Calculated properties

PET-MAD-S 1.6+D3(BJ) (machine-learned potential) predicts that PN2Cl5 (space group P1, triclinic) (remark: without LO-TO splitting) has a highest phonon wavenumber at q = 0 (without LO–TO splitting) of 2441 cm^-1.
PET-OMat-S (machine-learned potential) predicts that K2SnBrI3 (space group I4mm, tetragonal) (remark: without LO-TO splitting) has a highest phonon wavenumber at q = 0 (without LO–TO splitting) of 125 cm^-1.
PET-OMat-S (machine-learned potential) gives HfC (space group Fm-3m, cubic) (on the lattice of TiC) (remark: without LO-TO splitting) a highest phonon wavenumber at q = 0 (without LO–TO splitting) of 609 cm^-1.
PET-MAD-S 1.6 (machine-learned potential) gives ZrIn6 (space group Fm-3m, cubic) (remark: without LO-TO splitting) a highest phonon wavenumber at q = 0 (without LO–TO splitting) of 171 cm^-1.
rVV10 gives C5H4N2O3Te2 (space group P-1) (remark: doubtful: the cell isn't fully relaxed; without LO-TO splitting) a highest phonon wavenumber at q = 0 (without LO–TO splitting) of 3503 cm^-1.
r²SCAN+D3(BJ) predicts that C8H7BrO2 (space group P-1, triclinic) (remark: without LO-TO splitting) has a highest phonon wavenumber at q = 0 (without LO–TO splitting) of 3204 cm^-1.
SevenNet-l3i5 (machine-learned potential) gives Pt3Se2 (space group R32, rhombohedral) (remark: without LO-TO splitting) a highest phonon wavenumber at q = 0 (without LO–TO splitting) of 178 cm^-1.
PET-OMat-S (machine-learned potential) predicts that alpha-ThSi2-type LaSi2 (space group I41/amd, tetragonal) (remark: without LO-TO splitting) has a highest phonon wavenumber at q = 0 (without LO–TO splitting) of 394 cm^-1.
PET-MAD-S 1.6 (machine-learned potential) gives Ba3CaTa4Ir4 (space group I4mm, tetragonal) (remark: without LO-TO splitting) a highest phonon wavenumber at q = 0 (without LO–TO splitting) of 222 cm^-1.
GGA-PBEsol predicts that Pt4Cu3 (space group I4/mmm, tetragonal) (remark: without LO-TO splitting) has a highest phonon wavenumber at q = 0 (without LO–TO splitting) of 247 cm^-1.
N12 predicts that Hg4S3Se (space group P-4m2) (remark: without LO-TO splitting) has a highest phonon wavenumber at q = 0 (without LO–TO splitting) of 260 cm^-1.
HSE06 predicts that LiZrPd2 (space group P63/mmc, hexagonal) (remark: without LO-TO splitting) has a highest phonon wavenumber at q = 0 (without LO–TO splitting) of 442 cm^-1.
MACE-MPA-0 (machine-learned potential) gives Ir8Ga (space group I4/mmm, tetragonal) (remark: without LO-TO splitting) a highest phonon wavenumber at q = 0 (without LO–TO splitting) of 176 cm^-1.
SevenNet-0 (machine-learned potential) gives Rb2SrF2I2 (space group I4/mmm, tetragonal) (remark: without LO-TO splitting) a highest phonon wavenumber at q = 0 (without LO–TO splitting) of 250 cm^-1.
PET-OMat-S (machine-learned potential) gives Ta4Pd4AgAu3 (space group C2, monoclinic) (remark: without LO-TO splitting) a highest phonon wavenumber at q = 0 (without LO–TO splitting) of 186 cm^-1.
HSE06 predicts that AgAuNiSb (space group P3m1) (remark: without LO-TO splitting) has a highest phonon wavenumber at q = 0 (without LO–TO splitting) of 238 cm^-1.